Computed values

* wolframite-type gallium niobate: r²SCAN √⟨u²⟩ per Cartesian component for Ga at 0 K 0.037 Å, √⟨u²⟩ per Cartesian component for Nb at 0 K 0.032 Å, √⟨u²⟩ per Cartesian component for O at 0 K 0.053 Å
* LaOTeSe₂ (P4/nmm): r²SCAN √⟨u²⟩ per Cartesian component for La at 0 K 0.035 Å, √⟨u²⟩ per Cartesian component for O at 0 K 0.058 Å, √⟨u²⟩ per Cartesian component for Te at 0 K 0.039 Å, √⟨u²⟩ per Cartesian component for Se at 0 K 0.047 Å
* IrAgTeO₆ (P3̄1c): r²SCAN √⟨u²⟩ per Cartesian component for Ag at 0 K 0.042 Å, √⟨u²⟩ per Cartesian component for Ir at 0 K 0.029 Å, √⟨u²⟩ per Cartesian component for Te at 0 K 0.032 Å, √⟨u²⟩ per Cartesian component for O at 0 K 0.057 Å
* γ-sodium ferrite: r2SCAN+U √⟨u²⟩ per Cartesian component for Na at 0 K 0.069 Å, √⟨u²⟩ per Cartesian component for Fe at 0 K 0.042 Å, √⟨u²⟩ per Cartesian component for O at 0 K 0.062 Å